First-principles data

Y3Sc2In2N7 (yttrium scandium indium nitride) (R-3m, no. 166) was studied in r2SCAN+D3(BJ)-ATM, where its electron band mass equals 0.45 m0.

Within TASK, CsKCa2As2 (cesium potassium calcium arsenide) (P4mm, no. 99) is found to have an electron band mass of 0.87 m0.

MgGa2Te2Se2 (C2, no. 5) was studied in GGA-PBEsol, where its electron band mass equals 0.17 m0.

ZnAlBSe4 (I-4) was studied in HSE06 hybrid DFT, where its electron band mass equals 0.22 m0.